Calculated properties

According to HISS, a neutral vacant N site (Vac_N) in C2 N2 Ta1 Zr3 [R-3m, rhombohedral] (32-atom cell) has a density of states within about 0.4 eV of the Fermi level of 0.234 states/eV per atom. At the GGA-PBEsol level, neutral Zr on the Mn site (Zr_Mn) in Mn1 Na2 Se4 Zr1 [P2/m, monoclinic] (32-atom cell) (remark: not the ground state; doubtful: the moment doesn't fit the electron count, so bands are partly filled on this k-mesh) shows a density of states within about 0.4 eV of the Fermi level of 0.293 states/eV per atom, a spin polarisation near the Fermi level of -12.51 %, a net spin moment of the cell of 14.04 μB and a largest spin moment on one atom of 4.291 μB. According to rVV10, neutral Ta on the Hf site (Ta_Hf) (next to 6 S) in Hf2 S4 Se2 Ta1 [P3m1, trigonal] (36-atom cell) has a density of states within about 0.4 eV of the Fermi level of 0.359 states/eV per atom. At the TM level, a Pt-for-Si substitution (Pt_Si) (site 3 of 3) in Mg9 Si5 [P6_3/m, hexagonal] (1 in 10) shows a density of states within about 0.4 eV of the Fermi level of 0.250 states/eV per atom. According to GGA-PBEsol, Al4 Ge1 Pt3 Sr2 [P-4m2, tetragonal] has a density of states within about 0.4 eV of the Fermi level of 0.485 states/eV per atom. According to r2SCAN+D3(BJ), Hf1 N7 Zr6 [C2/m, monoclinic] has a density of states within about 0.4 eV of the Fermi level of 0.303 states/eV per atom. According to r²SCAN, Ir1 N2 Sr2 [I4/mmm, tetragonal] has a density of states within about 0.4 eV of the Fermi level of 0.571 states/eV per atom. At the HSE level, Au substituting for Ag in Ba2RhAgN [P4/mmm] (1 in 6) shows a density of states within about 0.4 eV of the Fermi level of 0.345 states/eV per atom. According to OFR2, Ba2Ni3PdP8 [P-4m2] (remark: doubtful) has a density of states within about 0.4 eV of the Fermi level of 0.355 states/eV per atom. According to HSE, an Y-for-Sn substitution (Y_Sn) in delta-AuSn (12.5% Y) has a density of states within about 0.4 eV of the Fermi level of 0.319 states/eV per atom. According to GGA-PBEsol, a neutral Y vacancy (next to 3 Se and 3 Te) in Y8SbTe4Se3 [R-3m] (32-atom cell) has a density of states within about 0.4 eV of the Fermi level of 0.437 states/eV per atom. According to GGA-PBEsol, a neutral interstitial O atom (O_i) in Fe1 Hf4 Pt1 [P4/mcc, tetragonal] (24-atom cell) has a density of states within about 0.4 eV of the Fermi level of 0.988 states/eV per atom. According to r2SCAN+SOC, Ba1 In2 Pt1 Rh1 [P4/nmm, tetragonal] has a density of states within about 0.4 eV of the Fermi level of 0.456 states/eV per atom. According to mBEEF, neutral Li on the Cd site (Li_Cd) in Cd1 F6 Li1 Rb2 [Fm-3m, cubic] (40-atom cell) (remark: doubtful: the average over energy may be far from the value at the Fermi level itself, and can even change the other way) has a density of states within about 0.4 eV of the Fermi level of 0.938 states/eV per atom. According to rVV10, a neutral P-on-Se antisite (6-fold site) in Zr5P2Se4 [C2/m] (33-atom cell) has a density of states within about 0.4 eV of the Fermi level of 0.403 states/eV per atom. According to rMS-RPBEl, YAu4Sn [P4/mmm] has a density of states within about 0.4 eV of the Fermi level of 0.345 states/eV per atom. At the DFT-LDA level, BaZn3Ga [I4mm] shows a density of states within about 0.4 eV of the Fermi level of 0.551 states/eV per atom. At the GGA-PBEsol level, a neutral interstitial N atom (N_i) in Au9 Mg2 Mn1 [P4/mmm, tetragonal] (24-atom cell) shows a density of states within about 0.4 eV of the Fermi level of 0.353 states/eV per atom, a spin polarisation near the Fermi level of -20.77 %, a net spin moment of the cell of 8.887 μB and a largest spin moment on one atom of 4.135 μB. At the HSE level, a neutral Ca vacancy (next to 9 Ca and 3 La) in Ca4La [R-3m] (35-atom cell) shows a density of states within about 0.4 eV of the Fermi level of 1.052 states/eV per atom. According to r2SCAN+rVV10, ordered Mg0.5Zn0.5Ni2 [F-43m, cubic] has a density of states within about 0.4 eV of the Fermi level of 0.894 states/eV per atom. According to HSE, a neutral vacant Mg site (Vac_Mg) in Hf1 Mg1 Sc2 [R-3m, rhombohedral] (36-atom cell) has a density of states within about 0.4 eV of the Fermi level of 0.943 states/eV per atom. At the rVV10 level, Cl substituting for Te in PtTe [R-3m] (1 in 14) shows a density of states within about 0.4 eV of the Fermi level of 0.492 states/eV per atom. According to BEEF-vdW, Mg1 Sc5 [P-6m2, hexagonal] has a density of states within about 0.4 eV of the Fermi level of 1.701 states/eV per atom. According to TM, an Ag-for-Ir substitution (Ag_Ir) in Hf1 Ir2 Sc1 [P4/mmm, tetragonal] (1 in 16) has a density of states within about 0.4 eV of the Fermi level of 0.588 states/eV per atom. According to GGA-PBEsol, a Br-for-Te substitution (Br_Te) (site 2 of 2) in Pd13 Te3 [Fd-3m, cubic] (1 in 6) has a density of states within about 0.4 eV of the Fermi level of 0.632 states/eV per atom. According to GGA-PBEsol, a Mn-for-Sc substitution (Mn_Sc) in Ni1 Ru3 Sc2 [R-3m, rhombohedral] (1 in 8) has a density of states within about 0.4 eV of the Fermi level of 0.860 states/eV per atom, a spin polarisation near the Fermi level of 1.89 %, a net spin moment of the cell of 4.427 μB and a largest spin moment on one atom of 3.843 μB. At the HSE level, BaAuZn2Ga [I4mm] shows a density of states within about 0.4 eV of the Fermi level of 0.404 states/eV per atom. According to GGA-PBEsol, La1 N4 Sm3 [Pm-3m, cubic] has a density of states within about 0.4 eV of the Fermi level of 2.525 states/eV per atom, a spin polarisation near the Fermi level of 96.54 %, a shear modulus (Hill average) of 76.72 GPa, a Young's modulus (Hill average) of 192.9 GPa, a highest zone-centre vibration of the computed cell of 286.2 cm⁻¹ and a largest spin moment on one atom of 5.085 μB. At the r²SCAN level, a neutral interstitial O atom (O_i) in Pd6 Sc1 Sn2 [P-62m, hexagonal] (27-atom cell) shows a density of states within about 0.4 eV of the Fermi level of 0.323 states/eV per atom. At the r²SCAN level, a Si-for-Al substitution (Si_Al) in Al1 Pd1 [P2_13, cubic] (1 in 16) shows a density of states within about 0.4 eV of the Fermi level of 0.205 states/eV per atom. According to DFT-LDA, a neutral vacant Sn site (Vac_Sn) (4-fold site) in Sn2 Ti1 [Fddd, orthorhombic] (36-atom cell) has a density of states within about 0.4 eV of the Fermi level of 0.820 states/eV per atom. According to r2SCAN+SOC, a neutral vacant Y site (Vac_Y) (next to 4 Ca and 8 Y) in Ca1 Mg1 Y2 [P4mm, tetragonal] (32-atom cell) has a density of states within about 0.4 eV of the Fermi level of 1.281 states/eV per atom.